First-principles data

[r2SCAN+rVV10//rev-vdW-DF2] splitting of chemisorbed CH3C(CH3)NCCH2 into adsorbed CH3C(CH2)NCCH2 and a hydrogen adatom on Si-terminated CoSi2(111) (remark: not checked against measurements): reaction energy at infinite separation of the adsorbed species = 0.03 eV